Simulation summary

formula; symmetry; theory; remark; E_form [eV atom⁻¹]
KAgTe; P-62m; LDA; doubtful: it includes the strain energy of another functional's geometry; -0.54
MgZrFe4; F-43m; LDA; -; -0.24
Cs2InP; Amm2; RPA@r2SCAN; -; -0.36
Sr2LaNbO6; Fm-3m; optB88-vdW; -; -3.27